Calculated properties

## Cs2SnF3Br [I4mm]
DFT-PBEsol results
formation energy per atom: -2.31 eV/atom

## BaMgTeSe [Pm]
DFT-PBEsol results
formation energy per atom: -1.37 eV/atom

## PtZr3SSe7 [P3m1]
TM results
remark: doubtful: it includes the strain energy of another functional's geometry
formation energy per atom: -1.17 eV/atom

## Sc5AlN6 [Cmmm]
DFT-PBEsol results
formation energy per atom: -1.88 eV/atom

## BaB2PbO6 [R-3]
DFT-HSE06 results
formation energy per atom: -2.19 eV/atom

## RhPd [P-6m2]
RPA@r2SCAN results
remark: doubtful: it includes the strain energy of another functional's geometry
formation energy per atom: 0.09 eV/atom

## Mg2ZnCd3Se4Te2 [Cm]
SCAN+rVV10 results
remark: doubtful: it includes the strain energy of another functional's geometry
formation energy per atom: -0.76 eV/atom

## ordered TiNiGe0.5Si0.5 [R3m]
DFT-HSE06 results
formation energy per atom: -0.80 eV/atom